crystal & symmetry & theory & ρ [g cm⁻³] & energy above the convex hull of competing phases [meV atom⁻¹] & cohesive energy [eV atom⁻¹] & Fermi-level density of states [per eV per atom] \\
\hline
TaNb2Re3 & Cmmm & DFT-r2SCAN & 15.79 & 1 & 7.65 & 0.22 \\